Calculated properties

At the rev-vdW-DF2//r²SCAN+rVV10 level, the etch step (*Si)2(*SiH)SiH + HF(g) + H2O(g) → (*Si)(*SiH)SiHF + *SiH + H2O(g) (HF breaking the Si-Si back bond, with H2O as the proton's relay) on Si(100) 2×1 with both atoms of every dimer bearing one H (1.18 nm² surface cell) (remark: r2SCAN+rVV10 missed its lab check on barriers) shows an energy barrier from the adsorbed state of 1.44 eV, a ΔE_TS (relative to the separated reactants) of 0.77 eV and an energy barrier of the back reaction from the adsorbed products of 1.50 eV.